When Lu2C3N6 (R32) is calculated with HSE06, the ΔH_f is -0.83 eV atom⁻¹.

When the (10-10) surface of BaMgAu2Zn2 (P-3m1) (7.8 Å film) is calculated with HISS, the average DOS within approximately ±0.2 eV of the Fermi level is 0.396 states/eV per atom.

When a neutral Ge vacancy (site 1 of 3) in Y2Pt3CuGe4 (P-4m2) (30-atom cell, from the pure elements) is calculated with mBEEF (remark: doubtful: it includes the strain energy of another functional's geometry), the formation energy E_f is 1.38 eV.

We ran HSE06 on Rb4TeSSe4 (Cm, no. 8) and found that its mean bond length at the Rb site for 7-fold coordination is 3.595 Å.

We ran HSE06 on a (110)-oriented BaSr2CrF8 surface (P-1, no. 2) (7.1 Å thick film) and found that its computed E_gap is 4.72 eV.

We ran r2SCAN+SOC on a (100)-oriented Ti2Ag3 surface (P4/nmm, no. 129) (5.0 Å thick film) (remark: doubtful) and found that its average DOS within approximately ±0.2 eV of the Fermi level is 0.639 states/eV per atom, its maximum atom-resolved spin moment is 1.426 μ_B and its maximum on-site orbital magnetic moment (absolute value) is 0.016 μ_B.

We ran PET-MAD-S 1.6+D3(BJ) (machine-learned potential) on Cd3HgS2Se2 (R3m, no. 160) (remark: without LO-TO splitting) and found that its highest Γ-point phonon frequency is 286 cm-1.

When a (001)-oriented KNaZnO2 surface (C2/c, no. 15) (8.9 Å thick film) is calculated with HSE06, the IP is 4.50 eV.

When Cu8Zn4Sn4TeS11Se4 (P1, no. 1) is calculated with HSE06, the computed max. energy gap near E_F is 1.190 eV and the computed energy separation between the highest filled and lowest empty states is 1.190 eV.

When a neutral vacant Sb site (Va(Sb)) in In3SbSe2 (I4/mmm, no. 139) (30-atom cell, chemical potentials of the pure elements) is calculated with MS-PBEl (remark: doubtful: it includes the strain energy of another functional's geometry), the formation energy E_f is 0.90 eV.

When the (010) surface of VCo5 (Cmmm) (10.5 Å film) is calculated with LDA (remark: doubtful), the computed E_gap is 0.00 eV.

We ran r2SCAN on Ni incorporated on the Co sublattice (Ni(Co)) in Ca3ScCoO6 (R-3c, no. 167) (1 out of 4) (remark: doubtful: the run may have ended in a false, metastable or unconverged electronic or spin state) and found that its total spin moment per cell is 13 μ_B and its maximum atom-resolved spin moment is 2.981 μ_B.

When a (110)-oriented LaYAl2 surface (P4/mmm, no. 123) (5.2 Å thick film) is calculated with vdW-DF3-opt1, the average DOS within approximately ±0.2 eV of the Fermi level is 0.821 states/eV per atom.

When the (001) surface of Cs3H2F (Immm) (13.0 Å film) is calculated with r2SCAN, the IP is 3.13 eV.

We ran PBEsol on a neutral Cs-on-Rb antisite in CsRb2Au3As2 (R-3m) (32-atom cell, from the pure elements) and found that its formation energy E_f is -0.02 eV.

We ran HSE06 on W2Nb2VCr3C6 (Pm, no. 6) and found that its ΔH_f is 0.04 eV atom⁻¹.